Simulation summary

- BiSb (R3m), (11-20) surface, 8.8 Å film: TPSS ionization potential (IP) 4.27 eV
- thenardite (Na₂SO₄) (Fddd), (001)-oriented surface, 6.2 Å slab: DFT-PBEsol ionization potential (IP) 7.02 eV